Formula  Symmetry  System  Method  Remark  Highest phonon wavenumber at q = 0 (without LO–TO splitting) [cm^-1]
InGaAl2N4  No. 25  -  DFT-r2SCAN  without LO-TO splitting  716
Ti6InSn  No. 187  -  DFT-PBEsol  without LO-TO splitting  272
CdSnSeO6  No. 149  -  DFT (LDA)  without LO-TO splitting  667
Cd3Hg2S5  No. 160  -3% [0001] uniaxial strain  SevenNet-l3i5+D3(BJ) (machine-learned potential)  without LO-TO splitting  287